Calculated properties

r²SCAN+rVV10 gives the reaction [C4H9O3P]H* + MoO2Cl2 → [C4H9O3P]MoO2Cl* + HCl at a full inhibitor layer of butylphosphonic acid (bound by BuPO3H2 + OH* → PC4H10O3* + H2O; 3.4 per nm²) on non-crystalline SiO₂ with 4.1 surface OH groups per square nanometer (1.45 nm² cell) (remark: one patch of a glass that a learned potential made; the slab has a lower form) a Bader charge of the reacting H atom at the transition state of 0.52 e, a Bader charge of the reacting O atom at the transition state of -1.49 e, a Bader charge of the reacting Mo atom at the transition state of 2.62 e and a Bader charge of the reacting Cl atom at the transition state of -0.55 e.
r²SCAN+rVV10 gives the reaction N-H* + Hf(NMe2)4 → N-Hf(NMe2)3* + HNMe2 (Hf(NMe2)4 = tetrakis(dimethylamido)hafnium) at a full inhibitor layer of acetic acid (bound by AcOH + NH2* → C2H3O2* + NH3; 4.3 per nm²), less one molecule per cell, on amorphous Si3N4 with 4.3 NH2 and 4.3 NH per nm² (1.16 nm² cell) (remark: one patch of a glass that a learned potential made; the slab has a lower form) a Bader charge of the reacting H atom at the transition state of 0.49 e and a Bader charge of the reacting Hf atom at the transition state of 2.41 e.